Calculated properties

## NaSrCrO4 (P2_1/m, monoclinic)
r2SCAN+U results
average QTAIM charge of Na: 0.89 e
average QTAIM charge of Sr: 1.65 e
average QTAIM charge of Cr: 2.05 e
average QTAIM charge of O: -1.15 e

## Hf4RuCu (P4/mmm, tetragonal)
r2SCAN meta-GGA results
average QTAIM charge of Hf: 0.71 e
average QTAIM charge of Ru: -1.69 e
average QTAIM charge of Cu: -1.15 e

## Sr5Ru2N7 (P-1)
r2SCAN meta-GGA results
average QTAIM charge of Sr: 1.49 e
average QTAIM charge of Ru: 1.27 e
average QTAIM charge of N: -1.42 e

## CeCu2P2 (P-3m1, trigonal)
r2SCAN meta-GGA results
average QTAIM charge of Ce: 1.63 e
average QTAIM charge of Cu: 0.27 e
average QTAIM charge of P: -1.08 e

## CoRuS4 (P2_1/c, monoclinic)
r2SCAN meta-GGA results
average QTAIM charge of Co: 0.74 e
average QTAIM charge of Ru: 0.68 e
average QTAIM charge of S: -0.35 e

## Mg2RhGa8 (P4/mmm)
r2SCAN meta-GGA results
average QTAIM charge of Mg: 1.60 e
average QTAIM charge of Rh: -1.02 e
average QTAIM charge of Ga: -0.27 e

## ordered Sr0.25Ca0.75MgSi2O6 (P2, monoclinic)
r2SCAN meta-GGA results
average QTAIM charge of Sr: 1.64 e
average QTAIM charge of Ca: 1.64 e
average QTAIM charge of Mg: 1.77 e
average QTAIM charge of Si: 3.32 e
average QTAIM charge of O: -1.67 e

## Sr2ZnIn2 (Amm2, orthorhombic)
r2SCAN meta-GGA results
average QTAIM charge of Sr: 1.30 e
average QTAIM charge of Zn: -0.61 e
average QTAIM charge of In: -1.00 e

## lead metastannate (Fd-3m, cubic)
r2SCAN meta-GGA results
average QTAIM charge of Pb: 1.29 e
average QTAIM charge of Sn: 2.58 e
average QTAIM charge of O: -1.29 e

## Co5PtSe12 (C2/m, monoclinic)
r2SCAN+rVV10 results
average QTAIM charge of Co: 0.53 e
average QTAIM charge of Pt: 0.11 e
average QTAIM charge of Se: -0.23 e

## NiMnSbO6 (P-31c, trigonal)
r2SCAN+U results
average QTAIM charge of Ni: 1.47 e
average QTAIM charge of Mn: 2.02 e
average QTAIM charge of Sb: 3.06 e
average QTAIM charge of O: -1.09 e

## Y10Ge3Bi3 (P-62m)
r2SCAN meta-GGA results
average QTAIM charge of Y: 1.29 e
average QTAIM charge of Ge: -2.28 e
average QTAIM charge of Bi: -2.03 e

## K2NaInI6 (R3, rhombohedral)
r2SCAN+rVV10 results
average QTAIM charge of K: 0.85 e
average QTAIM charge of Na: 0.86 e
average QTAIM charge of In: 1.26 e
average QTAIM charge of I: -0.64 e

## ZnMnHfS4 (Imma, orthorhombic)
r2SCAN meta-GGA results
average QTAIM charge of Zn: 1.00 e
average QTAIM charge of Mn: 1.30 e
average QTAIM charge of Hf: 2.28 e
average QTAIM charge of S: -1.14 e

## PtAl3 (P2_1/m, monoclinic)
r2SCAN meta-GGA results
average QTAIM charge of Pt: -4.45 e
average QTAIM charge of Al: 1.48 e

## Y3VCo8 (R3m, rhombohedral)
r2SCAN meta-GGA results
average QTAIM charge of Y: 1.53 e
average QTAIM charge of V: 0.66 e
average QTAIM charge of Co: -0.66 e